First-principles data

rVV10 predicts that the neutral point defect V_Te (site 1 of 5) in Zr2Pd3Te10 (space group P-1, #2) (30-atom cell) (remark: doubtful: the average over energy may be far from the value at the Fermi level itself, and can even change the other way) has a density of states within about 0.4 eV of the Fermi level of 0.492 states/eV per atom.
HISS predicts that the (101) surface of SrCo2Sb2 (space group I4/mmm) (4.0 Å film) (remark: doubtful) has a work function of 4.59 eV.